DFT results

pseudomorphic copper on aluminum (111) / rev-vdW-DF2 (remark: the same calculation in r2SCAN+rVV10 missed its lab check on wetting) / formation energy per atom of monolayer 1 relative to the unstrained bulk metal (negative = wetting): 0.19 eV / incremental formation energy per atom of layer 2 vs. unstrained bulk metal: 0.15 eV / incremental formation energy per atom of layer 3 vs. unstrained bulk metal: 0.18 eV / formation energy of the first monolayer per unit area, from the bulk metal and the bare substrate: 0.43 J/m2 / E_b per atom at 1 ML vs. free atoms (positive = bound): 3.41 eV / E_buried − E_overlayer per film atom, for the first monolayer under the top substrate layer: -0.32 eV
(10-14) CoCl2 with one additional CoCl2 unit, reaction Co(TMEDA)* + 2 Cl* → CoCl2(TMEDA)(g) (TMEDA = tetramethylethylenediamine) at the added Co atom (originally bonded to 4 Cl), 1.49 nm² supercell / ωB97M-V//r2SCAN+rVV10 (remark: not checked against measurements) / etch product desorption energy: 1.88 eV
Al3V [I4/mmm], interstitial V, D022 structure / RPBE + transition-state theory with r2SCAN vibrations (remark: the same calculation in r2SCAN missed its lab check on diffusion in compounds; a lower path may exist) / log₁₀ of the defect's own diffusivity parallel to c (cm²/s, not multiplied by defect concentration) at 300 °C: -15.9
Ni2Ge (dinickel germanide) [P6_3/mmc], r2SCAN-optimized geometry / r2SCAN + spin-orbit coupling + Boltzmann transport with a constant mean free path (remark: the same calculation in r2SCAN missed its lab check; the lattice has imaginary phonons at 295 K in one or more functionals) / Hall carrier concentration n_H at 295 K (from the magnitude of the mean R_H): 8.82 ×10²² cm⁻³ / μ_H(295 K) per nm of mean free path: 0.833 cm²/(V s)
dried amorphous SiO2, with strained, exposed Si and 1.4 free OH per nm², O atom (bonded to H and C; accepting an H bond from O, donating an H bond to O) of intact adsorbed tBuCOOH, coverage 0.69 per nm² / HSE06 ΔSCF on r2SCAN+rVV10 geometries (remark: not checked against measurements; one small patch, and a learned potential made the glass; the surface is metastable, as it has a lower form; at best metastable, as a reacted form is lower) / core-level O 1s binding-energy shift (relative to O bonded to H and C in gaseous tBuCOOH): 0.15 eV
a-InGaZnO (In:Ga:Zn = 1:2:1), O atom (neighbours Ga at 1.87 Å (which has 5 O), Zn at 1.92 Å (4 O), In at 2.04 Å (5 O); 2.71 Å from the defect) at an O vacancy (charge 0; the missing O was bonded to 1 In and 2 Ga; nearest metals In at 1.6 Å, Ga at 1.7 Å, Ga at 2.1 Å, Ga at 3.5 Å and Ga at 3.7 Å), spectrum broadened by 1 eV, photon energies calibrated using the experimental ZnO peak / r2SCAN with a full core hole (remark: not checked against measurements; a learned potential made the glass) / maximum cross-section σ_max of the 1st of 3 O K-edge absorption peaks: 0.80 Mb / σ_peak (O K-edge, 2nd of 3 peaks): 0.79 Mb / O K-edge NEXAFS cross section at the 3rd of 3 maxima: 0.39 Mb
hydroxylated monoclinic ZrO2(-111), with 4.5 bridging OH per nm², reaction O-H* + Ti(NMe2)4 → O-Ti(NMe2)3* + HNMe2 (first ligand exchange), 1.33 nm² cell / rev-vdW-DF2//r2SCAN+rVV10 (remark: not checked against measurements) / pre-reaction adsorption energy, negative when bound: -1.26 eV / overall reaction energy, from separated reactants to separated products: -1.30 eV / reaction energy for the lowest-energy site found, between separated reactants and separated products: -2.51 eV / reaction energy excluding product desorption (separated reactants to adsorbed products): -1.34 eV / desorption energy of the gaseous product: 0.04 eV
monoclinic hafnium oxide [P2_1/c], (N_O–Y_Hf) defect complex, charge +4, at a 3-fold site of O, C1 symmetry, local vibrational mode: the 2nd highest of 3, mainly a stretch of O-N / r²SCAN (remark: its lab check passed, but had no case like this) / harmonic ¹⁴N → ¹⁵N isotope shift for the defect N atom: -24.6 cm-1 / ¹⁶O → ¹⁸O isotope shift of the harmonic frequency for an O atom 1.28 Å from the defect N atom: -22.6 cm-1
rutile TiO2 supercell (8 formula units) containing 1 oxygen vacancy and 2 Lu substituting for Ti, single-domain Imm2 phase, lowest-energy configuration sampled, clamped at its stress-free lattice, 0 K, parent rutile axes ordered a ≤ b / LDA (remark: the same calculation in r2SCAN+rVV10 missed its lab check; undoped rutile TiO2 comes out much too soft) / average static dielectric constant: 32.1 / static dielectric constant along a: 30.0 / static relative permittivity along the b axis: 30.0 / c-axis static κ: 36.2
SiGe (F-43m) with Bi on 3.7% of the Ge sites (8.7×10²⁰ cm⁻³), ordered alloy, periodic array of neutral dopants, at the undoped r2SCAN lattice, no spin-orbit coupling / HSE06 on r2SCAN geometries (remark: not checked against measurements) / band velocity renormalization v/v_undoped at the Fermi surface (corrected for Brillouin-zone folding): 1.01 / Bloch spectral weight of the unfolded band at the Fermi level E_F: 94 % / site-projected band weight on Bi (Fermi surface): 5.6 % / pre-doping band weight on the replaced atom at E_F: 2.0 %
aqueous species B(C3H2O4)(OH)2⁻, tetrahedral, singlet, ligand bound by 2 carboxyl O; ligand, in any protonation state: malonate / B3LYP-D4/C-PCM with no outer waters / maximum harmonic frequency ω_max: 3822 cm-1
O vacancy near the SiO2/Si0.75Ge0.25(110) interface, Si0.75Ge0.25 coherently strained to Si, layer: amorphous SiO2, distance from interface 2: 0.6 Å, bonded atoms: 2 Si / TASK (remark: one site in one model; not converged with the cell's size; the same calculation in HSE06 missed its lab check) / U_eff (q = +1): -2.59 eV